Computed values

CdSnO<sub>3</sub> (R3c) | MACE-MPA-0 (machine-learned potential) | shear modulus (Hill average): 66.93 GPa | Young's modulus (Hill average): 174.3 GPa | elastic constant C11: 273.7 GPa | elastic constant C12: 130.5 GPa | elastic constant C13: 96.59 GPa | elastic constant C33: 176.0 GPa
Cs4Cd2Se3S (Cm) | DFT-PBEsol | shear modulus (Hill average): 6.48 GPa | Young's modulus (Hill average): 17.52 GPa | highest zone-centre vibration of the computed cell: 245.9 cm⁻¹ | energy of mixing from Cs2CdS2 and Cs2CdSe2 in the Ibam structure: 1.545 meV/atom | Poisson's ratio (Hill average): 0.351 | longitudinal speed of sound in a polycrystal: 2.462 km/s
Co<sub>2</sub>AlNi<sub>2</sub> (C2/m) | EAM (force field) | shear modulus (Hill average): 46.05 GPa | Young's modulus (Hill average): 123.6 GPa | Poisson's ratio (Hill average): 0.342 | longitudinal speed of sound in a polycrystal: 5.129 km/s | transverse speed of sound in a polycrystal: 2.515 km/s | elastic Debye temperature: 367.7 K
K<sub>2</sub>RbYI<sub>6</sub> (R3) | PET-MAD-S 1.6 (machine-learned potential) | shear modulus (Hill average): 3.42 GPa | Young's modulus (Hill average): 9.25 GPa | elastic constant C11: 15.33 GPa | elastic constant C12: 10.64 GPa | elastic constant C13: 7.46 GPa | elastic constant C33: 13.76 GPa
MgRuAs (P-62m) | MACE-MPA-0 (machine-learned potential) | shear modulus (Hill average): 46.70 GPa | Young's modulus (Hill average): 125.4 GPa | elastic constant C11: 223.8 GPa | elastic constant C12: 107.0 GPa | elastic constant C13: 96.67 GPa | elastic constant C33: 165.1 GPa
Sr<sub>2</sub>YS<sub>3</sub> (P-3m1) | PET-OMat-S (machine-learned potential) | shear modulus (Hill average): 38.92 GPa | Young's modulus (Hill average): 96.19 GPa | elastic constant C11: 108.3 GPa | elastic constant C12: 30.23 GPa | elastic constant C13: 41.57 GPa | elastic constant C33: 103.0 GPa
Hg<sub>6</sub>S<sub>2</sub>Te<sub>3</sub>Se (P1) | Stillinger-Weber (force field) | shear modulus (Hill average): 16.61 GPa | Young's modulus (Hill average): 44.86 GPa | highest zone-centre vibration of the computed cell: 332.0 cm⁻¹ | energy of mixing from Hg3SSe2 and Hg3STe2 in the Cc structure: 3.036 meV/atom | Poisson's ratio (Hill average): 0.351 | longitudinal speed of sound in a polycrystal: 2.989 km/s
In<sub>5</sub>GaP<sub>4</sub>As<sub>2</sub> (P3m1) | PET-MAD-S 1.6 (machine-learned potential) | shear modulus (Hill average): 30.05 GPa | Young's modulus (Hill average): 77.81 GPa | elastic constant C11: 107.3 GPa | elastic constant C12: 42.87 GPa | elastic constant C13: 35.78 GPa | elastic constant C33: 124.7 GPa
Ti<sub>6</sub>ZnSb<sub>2</sub> (P-62m) | PET-OMAD-S (machine-learned potential) | shear modulus (Hill average): 56.52 GPa | Young's modulus (Hill average): 145.9 GPa | elastic constant C11: 202.9 GPa | elastic constant C12: 78.76 GPa | elastic constant C13: 91.45 GPa | elastic constant C33: 134.9 GPa
Cs<sub>2</sub>KNaOI<sub>2</sub> (Immm) | MACE-MPA-0 (machine-learned potential) | shear modulus (Hill average): 6.01 GPa | Young's modulus (Hill average): 15.71 GPa | highest zone-centre vibration of the computed cell: 248.3 cm⁻¹ | Poisson's ratio (Hill average): 0.307 | longitudinal speed of sound in a polycrystal: 2.408 km/s | transverse speed of sound in a polycrystal: 1.272 km/s
Ta<sub>2</sub>SiC (P6<sub>3</sub>/mmc) | MACE-MPA-0 (machine-learned potential) | shear modulus (Hill average): 121.0 GPa | Young's modulus (Hill average): 310.5 GPa | elastic constant C11: 374.3 GPa | elastic constant C12: 156.5 GPa | elastic constant C13: 185.2 GPa | elastic constant C33: 347.5 GPa
Ta<sub>2</sub>W<sub>2</sub>Ir (I4/mmm) | PET-OMat-S (machine-learned potential) | shear modulus (Hill average): 74.24 GPa | Young's modulus (Hill average): 203.3 GPa | elastic constant C11: 325.7 GPa | elastic constant C12: 250.8 GPa | elastic constant C13: 205.1 GPa | elastic constant C33: 357.0 GPa